r²SCAN+SOC run on VYN2 in R-3m finished: electronic DOS in a window of about ±0.2 eV centered on the Fermi energy = 0.505 states/eV per atom, average band velocity magnitude at EF = 2.832 10⁵ m/s
HSE06 run on HfTiSb in I4mm, on the lattice of TiNbSb finished: electronic DOS in a window of about ±0.2 eV centered on the Fermi energy = 0.744 states/eV per atom, average band velocity magnitude at EF = 2.771 10⁵ m/s
optB88-vdW run on Nb3CN2 in Amm2 finished: electronic DOS in a window of about ±0.2 eV centered on the Fermi energy = 0.263 states/eV per atom
LDA run on AlYLuMg in F-43m finished: electronic DOS in a window of about ±0.2 eV centered on the Fermi energy = 0.546 states/eV per atom, average band velocity magnitude at EF = 3.820 10⁵ m/s, Hill shear modulus = 39.82 GPa, VRH Young's modulus = 99.14 GPa, stiffness matrix element C11 = 87.99 GPa, stiffness matrix element C12 = 53.21 GPa
HISS run on MnAu2Ga in Fm-3m, +2.4% uniaxial strain along [110] finished: electronic DOS in a window of about ±0.2 eV centered on the Fermi energy = 0.251 states/eV per atom, spin polarization P close to the Fermi level = -13.74 %, maximum site-projected spin moment = 4.569 Bohr magnetons
r²SCAN run on TaRu3Ge2 in P4/mmm finished: electronic DOS in a window of about ±0.2 eV centered on the Fermi energy = 0.561 states/eV per atom
PBEsol run on PtRh7 in Fm-3m finished: electronic DOS in a window of about ±0.2 eV centered on the Fermi energy = 1.403 states/eV per atom, Hill shear modulus = 167.2 GPa, VRH Young's modulus = 422.1 GPa, stiffness matrix element C11 = 462.8 GPa, stiffness matrix element C12 = 212.1 GPa, stiffness matrix element C44 = 202.8 GPa
HSE06 run on NiP in Cmcm, on the lattice of MoP finished: electronic DOS in a window of about ±0.2 eV centered on the Fermi energy = 0.314 states/eV per atom, average band velocity magnitude at EF = 7.367 10⁵ m/s
HSE06 run on LaSc2Ga3 in P4/mmm, +1.6% biaxial strain in the (001) plane finished: electronic DOS in a window of about ±0.2 eV centered on the Fermi energy = 0.380 states/eV per atom, strain energy per atom = 3.964 meV atom⁻¹, ⟨σ∥⟩ (tension positive) = 1.688 GPa
r²SCAN run on Sn2Cu2Ni3Co in Fmmm, at 1.5 GPa finished: electronic DOS in a window of about ±0.2 eV centered on the Fermi energy = 0.415 states/eV per atom
rev-vdW-DF2 run on Zr3C2 in P-3m1, +1.5% biaxial strain in the (11-20) plane finished: electronic DOS in a window of about ±0.2 eV centered on the Fermi energy = 0.499 states/eV per atom, strain energy per atom = 6.512 meV atom⁻¹, ⟨σ∥⟩ (tension positive) = 4.399 GPa
AM05 run on Zn3La2Ge in Pmm2 finished: electronic DOS in a window of about ±0.2 eV centered on the Fermi energy = 0.915 states/eV per atom
HSE06 run on Y2Lu3Mg in P4/mmm finished: electronic DOS in a window of about ±0.2 eV centered on the Fermi energy = 1.171 states/eV per atom, Hill shear modulus = 24.08 GPa, VRH Young's modulus = 60.45 GPa, stiffness matrix element C11 = 73.92 GPa, stiffness matrix element C12 = 16.34 GPa, stiffness matrix element C13 = 33.86 GPa
r²SCAN run on V4CN3 in P2/m, on the lattice of Nb4CN3 finished: electronic DOS in a window of about ±0.2 eV centered on the Fermi energy = 0.720 states/eV per atom
LDA run on iron monotelluride in P63/mmc finished: electronic DOS in a window of about ±0.2 eV centered on the Fermi energy = 0.998 states/eV per atom, average band velocity magnitude at EF = 2.796 10⁵ m/s, spin polarization P close to the Fermi level = -43.36 %, maximum site-projected spin moment = 2.083 Bohr magnetons [observed: FeTe (P4/nmm): ordered moment 2.3 μB (for Fe, approximate)]
HSE06 run on Nb2Hf2CN3 in Pmmm finished: electronic DOS in a window of about ±0.2 eV centered on the Fermi energy = 0.304 states/eV per atom
PBEsol run on Al3NiRhIrZr3 in P-6 finished: electronic DOS in a window of about ±0.2 eV centered on the Fermi energy = 0.476 states/eV per atom
PBEsol run on SnGa2Sr3Si in Imm2, +2.25% shear strain between [001] and [100] finished: electronic DOS in a window of about ±0.2 eV centered on the Fermi energy = 0.309 states/eV per atom, strain energy per atom = 1.237 meV atom⁻¹, stress in shear = 0.631 GPa
PBEsol run on CuPdLa2 in P4/mmm finished: electronic DOS in a window of about ±0.2 eV centered on the Fermi energy = 1.025 states/eV per atom, average band velocity magnitude at EF = 3.892 10⁵ m/s, Hill shear modulus = 14.38 GPa, VRH Young's modulus = 40.22 GPa, stiffness matrix element C11 = 88.65 GPa, stiffness matrix element C12 = 58.04 GPa
r²SCAN+D3(BJ)+SOC run on ZnNb2Cl6 in C2/m finished: electronic DOS in a window of about ±0.2 eV centered on the Fermi energy = 0.295 states/eV per atom
WC run on ZrNbCSn in P-3m1 finished: electronic DOS in a window of about ±0.2 eV centered on the Fermi energy = 0.412 states/eV per atom
r²SCAN+D3(BJ)-ATM run on Zr3S5Te in P3m1, at 6 GPa finished: electronic DOS in a window of about ±0.2 eV centered on the Fermi energy = 0.200 states/eV per atom
WC run on BaSrMg4 in F-43m finished: electronic DOS in a window of about ±0.2 eV centered on the Fermi energy = 0.875 states/eV per atom
r²SCAN run on RuMn4Ta in F-43m, +2% biaxial strain in the (111) plane finished: electronic DOS in a window of about ±0.2 eV centered on the Fermi energy = 0.912 states/eV per atom, strain energy per atom = 15.07 meV atom⁻¹, ⟨σ∥⟩ (tension positive) = 9.687 GPa